Computed values

DFT (PBE) run on CuMn2AlSe4 (P-4m2) finished: E_f = -0.54 eV/atom
r2SCAN meta-GGA run on LiY2NbO6 (P21/c) finished: net magnetic moment μ = 0.00 μB/atom
r²SCAN+rVV10 run on RbCr2NTe2 (Pmm2) finished: ρ = 5.56 g/cm^3, ΔE vs. competing phases = 184 meV/atom, cohesive energy per atom = 3.68 eV/atom
r²SCAN+U run on Li2Ni3CoO8 (Cm) finished: calculated VBM–CBM gap = 0.60 eV